Calculations on lanthanum tin oxide (La3SnO) [Pm-3m] with r²SCAN+rVV10 yield a net moment of 0.00 μB per atom.
Calculations on calcium nickel oxide (Ca4NiO6) [R-3c] with r2SCAN meta-GGA yield a net moment of 0.00 μB per atom.
With r2SCAN meta-GGA, we obtain for the La-Th-Ni compound La3ThNi4 [P3m1] a net moment of 0.02 μB per atom.
Calculations on barium palladium hafnium oxide (Ba4Pd2HfO8) [I-4m2] with HSE06 hybrid DFT yield a net moment of 0.00 μB per atom.
With r²SCAN+U+rVV10, we obtain for copper oxide (Cu17O18) [P-1] a net moment of 0.00 μB per atom.
With r2SCAN meta-GGA, we obtain for Al3Zr4NaC5Sb2 [P-6m2] a net moment of 0.00 μB per atom.
With r2SCAN meta-GGA, we obtain for MgLaSrSbO6 [Pc] a net moment of 0.00 μB per atom.
Calculations on CaHf2N3 [Immm] with r2SCAN meta-GGA yield a net moment of 0.00 μB per atom.
With r2SCAN meta-GGA, we obtain for Sr3Ga2Ge4O14 [P321] a net moment of 0.00 μB per atom.
Calculations on Cs5RbPtTe2 [Pm] with r²SCAN+rVV10 yield a net moment of 0.00 μB per atom.
Calculations on molybdenum oxide (MoO3) [P63/m] with r2SCAN meta-GGA yield a net moment of 0.00 μB per atom.
Calculations on Cu2TiTeS2 [P-3m1] with r2SCAN meta-GGA (remark: the magnetic order is undecided) yield a net moment of 0.13 μB per atom.
Calculations on orthorhombic Y2W3O12 [Pbcn] with r²SCAN+U yield a net moment of 0.00 μB per atom.
Calculations on AlZnMgNaTe4 [Pc] with r2SCAN meta-GGA yield a net moment of 0.00 μB per atom.
With r2SCAN meta-GGA, we obtain for Ag10Hg3In3 [P-3m1] a net moment of 0.00 μB per atom.
Calculations on Li3Mg2Cr3Si4O16 [C2/m] with r²SCAN+U (remark: the magnetic order is undecided) yield a net moment of 0.11 μB per atom.